Calculated properties

a-InGaZnO$_{4}$ model prepared by cooling at 270 K/ps, O atom (bonded to 2 In, 1 Ga and 1 Zn; 2.89 Å from the defect) at interstitial H (charge -1; as H on metal; nearest metals Zn at 1.7 Å, In at 1.9 Å, Zn at 2.6 Å, Ga at 2.8 Å and Ga at 3.0 Å) by DFT (r2SCAN) (remark: not checked against measurements; a learned potential made the glass; usually not the lowest form at this charge; without the cell's charged background, about 0.2 eV higher per unit of positive charge; with the core hole its sign may differ) => initial-state chemical shift of the O 1s binding energy from its mean in the defect-free film 0.38 eV, O 1s BE shift (initial state only, same atom, defective minus pristine) -0.25 eV